compound & symmetry & system & functional & result \\
\hline
tetragonal WO$_3$ & P4/ncc & Sc at the W position, sublattice concentration 1/8 & DFT-r2SCAN & lattice constant a 5.344 Å; lattice constant c 8.031 Å; mean distance from the doped site to its 5 nearest neighbours 2.030 Å; change in volume per atom 5.894 % \\
β-KSiH$_3$ & - & neutral Si-site vacancy, 40-atom simulation cell, with respect to the elemental phases & DFT-HSE06 & formation energy 1.08 eV \\